Simulation summary

CdTe (F-43m) with Sb on 1.56% of the Te sites (2.3×10²⁰ cm⁻³), periodic array of neutral dopants, at the undoped r2SCAN+rVV10 lattice, no spin-orbit coupling
functional: LAK on r²SCAN geometries
remark: not checked against measurements; its carriers are neither clearly free nor bound
normalized valence-band group velocity (to the undoped band), corrected for dopant-superlattice folding, at the one-hole-per-dopant level: 0.81
unfolded valence-band spectral weight retained at the filling level for one hole per dopant atom: 57 %
Sb contribution to the valence band at the one-hole-per-dopant level: 18 %
percentage of valence-band character on the replaced atom in the pristine host at the Fermi energy set by one hole per dopant: 1.3 %

Sb-site-doped InSb (F-43m) with 4.5×10²⁰ P atoms per cm³ (3.12% of that sublattice), periodic dopant array, charge state q = 0, cell fixed to the undoped r2SCAN+rVV10 lattice, no SOC
functional: TASK on r²SCAN geometries
remark: not checked against measurements
CB group velocity divided by that of the pristine host, corrected for supercell folding and taken at the level one electron per impurity atom would reach: 0.98
spectral weight retained by the unfolded CB at the energy that one electron per dopant would fill it to: 98 %
P character of the CB (at E$_F$ for 1 e⁻ per dopant): 3.0 %
conduction-band character from the original atom on the dopant site before substitution, at the one-electron-per-dopant Fermi level: 1.6 %

2H-MoS$_2$ (space group P63/mmc) with Sb replacing 1% of the S atoms (3.7×10²⁰ cm⁻³), ordered uncharged dopants in a bulk layered crystal, r2SCAN+rVV10-optimized lattice of the undoped material, spin-orbit effects ignored
functional: r²SCAN on r²SCAN+rVV10 geometries
remark: not checked against measurements
folding-corrected band slope dE/dk at the Fermi surface relative to the undoped band's: 0.92
Bloch character of the unfolded band at the Fermi energy: 89 %
Sb character of the band at the Fermi surface: 3.3 %
percentage contribution of the replaced atom to the undoped band at the Fermi level: 0.3 %

GaN (P63mc) with Hf on 1.39% of the Ga sites (6.1×10²⁰ cm⁻³), periodic array of neutral dopants, at the undoped r2SCAN lattice, no spin-orbit coupling
functional: LAK on r²SCAN geometries
remark: not checked against measurements
folding-corrected band slope dE/dk at the Fermi surface relative to the undoped band's: 0.99
Bloch character of the unfolded band at the Fermi energy: 98 %
Hf character of the band at the Fermi surface: 0.7 %
percentage contribution of the replaced atom to the undoped band at the Fermi level: 0.5 %

rutile GeO$_2$ (P42/mnm) doped with Sn on 6.25% of the Ge sites (2.2×10²¹ cm⁻³), neutral dopants arranged periodically, fixed undoped r2SCAN cell, without spin-orbit interaction
functional: HSE06 on r²SCAN geometries
remark: not checked against measurements
CB group velocity divided by that of the pristine host, corrected for supercell folding and taken at the level one electron per impurity atom would reach: 1
spectral weight retained by the unfolded CB at the energy that one electron per dopant would fill it to: 98 %
Sn character of the CB (at E$_F$ for 1 e⁻ per dopant): 2.5 %
conduction-band character from the original atom on the dopant site before substitution, at the one-electron-per-dopant Fermi level: 3.4 %

Se-site-doped ZnSe (F-43m) with 6.9×10²⁰ N atoms per cm³ (3.12% of that sublattice), neutral dopants arranged periodically, fixed undoped r2SCAN cell, without spin-orbit interaction
functional: r2SCAN
remark: not checked against measurements
folding-corrected band slope dE/dk at the Fermi surface relative to the undoped band's: 0.95
Bloch character of the unfolded band at the Fermi energy: 95 %
N character of the band at the Fermi surface: 2.7 %
percentage contribution of the replaced atom to the undoped band at the Fermi level: 2.4 %

InAlP$_2$:Mg (P-4m2, 12.5% of In sites, [Mg] = 1.4×10²¹ cm⁻³), ordered alloy supercell, periodic charge-neutral doping, pristine r2SCAN lattice constants, SOC not included
functional: TASK on r²SCAN geometries
remark: not checked against measurements
folding-corrected band slope dE/dk at the Fermi surface relative to the undoped band's: 0.91
Bloch character of the unfolded band at the Fermi energy: 90 %
Mg character of the band at the Fermi surface: 1.0 %
percentage contribution of the replaced atom to the undoped band at the Fermi level: 2.1 %

MgZnO2 (Pmc21) with Mo on 3.12% of the Mg sites (6.6×10²⁰ cm⁻³), ordered alloy, periodic array of neutral dopants, at the undoped r2SCAN lattice, site symmetry 1, no spin-orbit coupling
functional: LAK on r²SCAN geometries
remark: not checked against measurements; another form is close in energy, and other methods may prefer it
folding-corrected band slope dE/dk at the Fermi surface relative to the undoped band's: 0.96
Bloch character of the unfolded band at the Fermi energy: 95 %
Mo character of the band at the Fermi surface: 4.1 %
percentage contribution of the replaced atom to the undoped band at the Fermi level: 0.3 %

MgZnO$_2$:Ce (Pmc2₁, No. 26) with Ce substituting for 3.12% of the Zn (6.6×10²⁰ cm⁻³), ordered alloy supercell, periodic charge-neutral doping, pristine r2SCAN lattice constants, SOC not included
functional: TASK on r²SCAN geometries
remark: not checked against measurements
folding-corrected band slope dE/dk at the Fermi surface relative to the undoped band's: 0.91
Bloch character of the unfolded band at the Fermi energy: 84 %
Ce character of the band at the Fermi surface: 14 %
percentage contribution of the replaced atom to the undoped band at the Fermi level: 1.1 %

P-site-doped BP (F-43m) with 6.7×10²⁰ C atoms per cm³ (1.56% of that sublattice), neutral dopants arranged periodically, fixed undoped r2SCAN cell, without spin-orbit interaction
functional: TASK on r²SCAN geometries
remark: not checked against measurements
folding-corrected band slope dE/dk at the Fermi surface relative to the undoped band's: 0.99
Bloch character of the unfolded band at the Fermi energy: 98 %
C character of the band at the Fermi surface: 1.4 %
percentage contribution of the replaced atom to the undoped band at the Fermi level: 0.9 %

Sn-doped BP (F-43m, 6.25% of B sites substituted, 2.7×10²¹ cm⁻³), neutral dopants arranged periodically, fixed undoped r2SCAN cell, without spin-orbit interaction
functional: TASK on r²SCAN geometries
remark: not checked against measurements
folding-corrected band slope dE/dk at the Fermi surface relative to the undoped band's: 1
Bloch character of the unfolded band at the Fermi energy: 81 %
Sn character of the band at the Fermi surface: 9.1 %
percentage contribution of the replaced atom to the undoped band at the Fermi level: 2.3 %

As-site-doped InAs (F-43m) with 5.6×10²⁰ N atoms per cm³ (3.12% of that sublattice), periodic dopant array, charge state q = 0, cell fixed to the undoped r2SCAN+rVV10 lattice, no SOC
functional: LAK on r²SCAN geometries
remark: not checked against measurements
CB group velocity divided by that of the pristine host, corrected for supercell folding and taken at the level one electron per impurity atom would reach: 0.95
spectral weight retained by the unfolded CB at the energy that one electron per dopant would fill it to: 74 %
N character of the CB (at E$_F$ for 1 e⁻ per dopant): 1.2 %
conduction-band character from the original atom on the dopant site before substitution, at the one-electron-per-dopant Fermi level: 1.1 %

c-SrTiO$_3$:Ce (Pm-3m) with Ce_Ti on 6.25% of Ti sites, 1.0×10²¹ cm⁻³, neutral dopants arranged periodically, fixed undoped r2SCAN cell, without spin-orbit interaction
functional: r2SCAN
remark: not checked against measurements; forms that distort the whole host were lower
CB group velocity divided by that of the pristine host, corrected for supercell folding and taken at the level one electron per impurity atom would reach: 1
spectral weight retained by the unfolded CB at the energy that one electron per dopant would fill it to: 72 %
Ce character of the CB (at E$_F$ for 1 e⁻ per dopant): 0.4 %
conduction-band character from the original atom on the dopant site before substitution, at the one-electron-per-dopant Fermi level: 6.0 %

3C-SiC (F-43m) at a substitutional Ti doping level of 7.6×10²⁰/cm³ (1.56% of Si sites), neutral dopants arranged periodically, fixed undoped r2SCAN cell, without spin-orbit interaction
functional: TASK on r²SCAN geometries
remark: not checked against measurements
CB group velocity divided by that of the pristine host, corrected for supercell folding and taken at the level one electron per impurity atom would reach: 0.94
spectral weight retained by the unfolded CB at the energy that one electron per dopant would fill it to: 93 %
Ti character of the CB (at E$_F$ for 1 e⁻ per dopant): 7.9 %
conduction-band character from the original atom on the dopant site before substitution, at the one-electron-per-dopant Fermi level: 1.1 %

R3m InGaZnO$_4$ with W substituted for 6.25% of the Zn atoms (7.7×10²⁰ cm⁻³), Ga and Zn on distinct layers, neutral supercell dopants, host r2SCAN lattice constants, 3m site symmetry, SOC neglected
functional: TASK on r²SCAN geometries
remark: not checked against measurements
folding-corrected band slope dE/dk at the Fermi surface relative to the undoped band's: 1
Bloch character of the unfolded band at the Fermi energy: 97 %
W character of the band at the Fermi surface: 1.1 %
percentage contribution of the replaced atom to the undoped band at the Fermi level: 0.5 %

heavily In-doped Si$_3$Ge (P-4m2) with 3.12% substitution on the Ge sublattice (3.8×10²⁰ cm⁻³), ordered alloy supercell, periodic charge-neutral doping, pristine r2SCAN lattice constants, SOC not included
functional: HSE06 on r²SCAN geometries
remark: not checked against measurements
folding-corrected band slope dE/dk at the Fermi surface relative to the undoped band's: 0.94
Bloch character of the unfolded band at the Fermi energy: 75 %
In character of the band at the Fermi surface: 7.3 %
percentage contribution of the replaced atom to the undoped band at the Fermi level: 1.1 %

BAs (F-43m) with Se on 6.25% of the As sites (2.3×10²¹ cm⁻³), periodic array of neutral dopants, at the undoped r2SCAN lattice, no spin-orbit coupling
functional: LAK on r²SCAN geometries
remark: not checked against measurements
folding-corrected band slope dE/dk at the Fermi surface relative to the undoped band's: 0.97
Bloch character of the unfolded band at the Fermi energy: 89 %
Se character of the band at the Fermi surface: 9.0 %
percentage contribution of the replaced atom to the undoped band at the Fermi level: 3.5 %

2H-WSe$_2$ (space group P63/mmc) with Os replacing 4.17% of the W atoms (6.7×10²⁰ cm⁻³), bulk layered crystal, periodic neutral dopants, undoped r2SCAN+rVV10 lattice, site symmetry mm2, no SOC
functional: HSE06 on r²SCAN+rVV10 geometries
remark: not checked against measurements
CB group velocity divided by that of the pristine host, corrected for supercell folding and taken at the level one electron per impurity atom would reach: 1.02
spectral weight retained by the unfolded CB at the energy that one electron per dopant would fill it to: 74 %
Os character of the CB (at E$_F$ for 1 e⁻ per dopant): 6.1 %
conduction-band character from the original atom on the dopant site before substitution, at the one-electron-per-dopant Fermi level: 3.2 %

β-Ga$_2$O$_3$:La (C2/m, [La] = 6.3×10²⁰ cm⁻³, on 1.67% of Ga sites), uncharged dopants in a regular array, each next to 6 oxygen atoms, r2SCAN lattice as before doping, SOC ignored
functional: TASK on r²SCAN geometries
remark: not checked against measurements
CB group velocity divided by that of the pristine host, corrected for supercell folding and taken at the level one electron per impurity atom would reach: 0.99
spectral weight retained by the unfolded CB at the energy that one electron per dopant would fill it to: 96 %
La character of the CB (at E$_F$ for 1 e⁻ per dopant): 0.2 %
conduction-band character from the original atom on the dopant site before substitution, at the one-electron-per-dopant Fermi level: 0.9 %

InGaZnO$_4$ (space group R3m) doped with 1.4×10²¹ cm⁻³ V on 11.1% of the In sites, host crystal with unmixed Ga and Zn layers at its undoped r2SCAN lattice constants, regularly spaced neutral dopants on sites with mirror symmetry only, without spin-orbit effects
functional: r2SCAN
remark: not checked against measurements; another form is close in energy, and other methods may prefer it; the relaxation didn't fully converge
CB group velocity divided by that of the pristine host, corrected for supercell folding and taken at the level one electron per impurity atom would reach: 0.95
spectral weight retained by the unfolded CB at the energy that one electron per dopant would fill it to: 93 %
V character of the CB (at E$_F$ for 1 e⁻ per dopant): 4.0 %
conduction-band character from the original atom on the dopant site before substitution, at the one-electron-per-dopant Fermi level: 3.0 %

2H-MoSe$_2$ (P63/mmc) with 6.25% of the Se atoms replaced by Te (2.0×10²¹ cm⁻³), ordered uncharged dopants in a bulk layered crystal, r2SCAN+rVV10-optimized lattice of the undoped material, spin-orbit effects ignored
functional: TASK on r²SCAN+rVV10 geometries
remark: not checked against measurements
CB group velocity divided by that of the pristine host, corrected for supercell folding and taken at the level one electron per impurity atom would reach: 1.04
spectral weight retained by the unfolded CB at the energy that one electron per dopant would fill it to: 96 %
Te character of the CB (at E$_F$ for 1 e⁻ per dopant): 1.8 %
conduction-band character from the original atom on the dopant site before substitution, at the one-electron-per-dopant Fermi level: 1.1 %

α-Ga2O3 (R-3c) with Si on 3.12% of the Ga sites (1.3×10²¹ cm⁻³), periodic array of neutral dopants, at the undoped r2SCAN lattice, no spin-orbit coupling
functional: LAK on r²SCAN geometries
remark: not checked against measurements
folding-corrected band slope dE/dk at the Fermi surface relative to the undoped band's: 0.99
Bloch character of the unfolded band at the Fermi energy: 99 %
Si character of the band at the Fermi surface: 0.8 %
percentage contribution of the replaced atom to the undoped band at the Fermi level: 1.7 %

Si-doped BAs (F-43m, 3.12% of B sites substituted, 1.1×10²¹ cm⁻³), neutral dopants arranged periodically, fixed undoped r2SCAN cell, without spin-orbit interaction
functional: TASK on r²SCAN geometries
remark: not checked against measurements
folding-corrected band slope dE/dk at the Fermi surface relative to the undoped band's: 0.98
Bloch character of the unfolded band at the Fermi energy: 96 %
Si character of the band at the Fermi surface: 4.6 %
percentage contribution of the replaced atom to the undoped band at the Fermi level: 1.4 %

Zn-site-doped ZnTe (F-43m) with 2.8×10²⁰ Ga atoms per cm³ (1.56% of that sublattice), periodic dopant array, charge state q = 0, cell fixed to the undoped r2SCAN+rVV10 lattice, no SOC
functional: TASK on r²SCAN geometries
remark: not checked against measurements
CB group velocity divided by that of the pristine host, corrected for supercell folding and taken at the level one electron per impurity atom would reach: 0.99
spectral weight retained by the unfolded CB at the energy that one electron per dopant would fill it to: 93 %
Ga character of the CB (at E$_F$ for 1 e⁻ per dopant): 0.4 %
conduction-band character from the original atom on the dopant site before substitution, at the one-electron-per-dopant Fermi level: 0.8 %